First-principles data

Compound, Case, Theory, Remark, Result
"amorphous germanium-antimony-tellurium (19 at.% Ge, 49 at.% Sb and 32 at.% Te)", -, r2SCAN+rVV10, a learned potential made the glass, harmonic specific heat at 500 K 0.216 kJ/(kg K); harmonic specific heat at 600 K 0.217 kJ/(kg K)
a-Ga2O3, Zr atom occupying a Ga site (Zr_Ga), HSE06, this method failed its lab check; a learned potential made the glass; only 2 of 6 sites gave a value, σ of ε(+1/-1) − E_VBM over sites 0.13 eV
amorphous Ge25As10Se65, -, r2SCAN+rVV10, a learned potential made the glass; this method failed its lab check; its conductivities tend to be low, thermal conductivity at 300 K from Allen-Feldman theory 0.144 W/m-K; coefficient of thermal diffusivity at 300 K 0.113 mm²/s
"amorphous gallium-germanium-tellurium-sulfur (13 at.% Ga, 24 at.% Ge, 25.2 at.% Te and 37.8 at.% S)", -, r2SCAN+D3, a learned potential made the glass, energy of formation (E_form) -0.269 eV/atom
a-Zn28.6W7.1Ga5.8O58.5, -, r2SCAN+rVV10, a learned potential made the glass, Cahill-Pohl minimum thermal conductivity at 300 K 0.81 W/m-K; high-temperature k_min from the Cahill model 0.88 W/m-K; P-wave velocity VP 4.31 km/s; shear wave speed 2.14 km/s
a-Hf₀.₇La₀.₂₃Y₀.₀₇O₀.₈₆₈N₀.₆₅₅, -, r2SCAN+rVV10, a learned potential made the glass, mean Born effective charge (BEC) on hafnium atoms 4.59 e; mean Born effective charge (BEC) on lanthanum atoms 4.29 e; mean Born effective charge (BEC) on nitrogen atoms -3.24 e; mean Born effective charge (BEC) on oxygen atoms -2.72 e; mean Born effective charge (BEC) on yttrium atoms 3.84 e
amorphous Ga74In16Zn10 oxide, -, r2SCAN, a learned potential made the glass, DC dielectric constant 12.905
a-Si23.8Zr8.5B3.2O54.1N10.3, -, r2SCAN+rVV10, a learned potential made the glass, ε∞ 2.93; relative permittivity εr (static) 7.48
amorphous Al95Zr5 oxide, -, r2SCAN+rVV10, a learned potential made the glass, harmonic specific heat at 100 K 0.209 kJ/(kg K); harmonic specific heat at 150 K 0.375 kJ/(kg K); harmonic specific heat at 200 K 0.524 kJ/(kg K); harmonic specific heat at 250 K 0.648 kJ/(kg K); harmonic specific heat at 300 K 0.746 kJ/(kg K); harmonic specific heat at 400 K 0.880 kJ/(kg K)
a-Si19.5Al10.5B6.1O63.9, -, r2SCAN, a learned potential made the glass, DC dielectric constant 4.750
a-In14.5Sn14.1Ga8.6O62.8, -, r2SCAN+rVV10, a learned potential made the glass, density 6.49 g/cm^3
a-Ga12.7Zn12.3In8.9Al8.5O57.5, -, r2SCAN+rVV10, a learned potential made the glass, density 5.251 g/cm^3; tensile modulus 103.966 GPa; ⟨CN_cation⟩ 4.648; average bond distance 1.964 angstrom; formation energy relative to the pure elements -2.086 eV/atom
amorphous Sb58Se42, -, r2SCAN with HSE06's shift, a learned potential made the glass, n at 1550 nm 4.739
amorphous Sb42Te58, -, r2SCAN+rVV10, a learned potential made the glass, harmonic specific heat at 500 K 0.198 kJ/(kg K); harmonic specific heat at 600 K 0.198 kJ/(kg K)
amorphous Zn62Ga17Si12In9 oxide, -, r2SCAN+rVV10, a learned potential made the glass, harmonic specific heat at 500 K 0.580 kJ/(kg K); harmonic specific heat at 600 K 0.599 kJ/(kg K)
"amorphous germanium-tellurium-selenium (5 at.% Ge, 81 at.% Te and 14 at.% Se)", -, r2SCAN+rVV10, a learned potential made the glass, density 5.54 g/cm^3